Simulation summary

wurtzite beryllia (P6<sub>3</sub>mc, no. 186), H<sub>i</sub>-B<sub>Be</sub> complex, charge state 0
functional: r2SCAN
remark: such values missed their lab check, which had only other elements
Be 1s core-electron binding energy shift ΔCEBE referenced to defect-free bulk (initial-state model, mean of 2 atoms at a distance of 1.8 Å from the defect centre): 0.73 eV
Be 1s core-electron binding energy shift ΔCEBE referenced to defect-free bulk (initial-state model, mean of 2 atoms at a distance of 2.3 Å from the defect centre): 0.39 eV
initial-state Be 1s core-level binding energy shift relative to the pristine crystal for an atom 2.7 Å from the defect center: 0.20 eV
Be 1s core-electron binding energy shift ΔCEBE referenced to defect-free bulk (initial-state model, mean of 2 atoms at a distance of 3.0 Å from the defect centre): 0.13 eV
Be 1s core-electron binding energy shift ΔCEBE referenced to defect-free bulk (initial-state model, mean of 2 atoms at a distance of 3.8 Å from the defect centre): -0.49 eV